Calculations on the magnesium oxide MgO4 [P2/m] with r²SCAN (remark: doubtful: a missing or small moment may come from starting with too little spin, or none) yield a near-Fermi-level density of states (DOS, window half-width ≈ 0.2 eV) of 0.420 states/eV per atom.
Calculations on YGa intermetallic [Cmcm] (-2% uniaxial strain along [100]) with GGA-PBEsol yield a near-Fermi-level density of states (DOS, window half-width ≈ 0.2 eV) of 0.910 states/eV per atom, a Fermi-surface average of v_F of 2.906 10⁵ m/s, a ΔE vs. the undeformed cell of 2.210 meV atom⁻¹ and a uniaxial stress (+ tensile, − compressive) of -1.355 GPa.